Simulation summary

HSE06 predicts that a (010)-oriented K2Ag2GeSe4 surface in Fddd (10.2 Å slab) has an E_vac − E_VBM of 5.8 eV.

PBEsol predicts that Zn substituting for Cu (site 5 of 5) in Sc5Cu5O13 in P1 (1 in 10) (remark: doubtful: the cells may be in different spin or electronic states, so their differences needn't come from the stated change) has a net μ_spin per cell of 1 Bohr magnetons and a max. atomic spin moment m_s of 0.363 Bohr magnetons.

r2SCAN+D4 predicts that a bromine atom occupying a sulfur lattice site (Br_S) in CuBS2 in I-42d (on 1 of 16 sublattice sites) has a net μ_spin per cell of 1 Bohr magnetons and a max. atomic spin moment m_s of 0.194 Bohr magnetons.

EV93 predicts that a nanosheet of Sr2ZnO2I2 in I4/mmm (1 layer thick) has a direction-averaged hole mass m_h (harmonic mean) of 0.511 mₑ.

r2SCAN predicts that a (001)-oriented VCu2 surface in I4/mmm (11.3 Å slab) has an electronic DOS in a window of about ±0.2 eV centered on the Fermi energy of 1.041 states/eV per atom.

AK13 predicts that a neutral Sn-on-S antisite (site 3 of 3) in Zr2Sn2S3Se5 in P3m1 (36-atom cell) (remark: doubtful: the moment doesn't fit the electron count, so bands are partly filled on this k-mesh) has a net μ_spin per cell of 3.806 Bohr magnetons and a max. atomic spin moment m_s of 0.769 Bohr magnetons.

r2SCAN gives a tungsten atom occupying a niobium lattice site (W_Nb) in TiNb2Mo in Fm-3m (on 1 of 32 sublattice sites) an electronic DOS in a window of about ±0.4 eV centered on the Fermi energy of 1.341 states/eV per atom.

r2SCAN+rVV10 predicts that a sulfur atom occupying an oxygen lattice site (S_O) (site 4 of 4) in Ba2V5O9 in P4/mmm (on 1 of 18 sublattice sites) has an electronic DOS in a window of about ±0.4 eV centered on the Fermi energy of 0.374 states/eV per atom.